PBEsol on HSE06 geometries run on AlN, substitutional molybdenum impurity at the aluminum site, charge +2, spin 1/2, about Cs symmetry, nucleus: Mo with 4 N at 1.88 to 1.95 Å, part of the defect and with the most spin (remark: not checked against measurements) finished: eQV_zz/h for ⁹⁵Mo = -5.81 MHz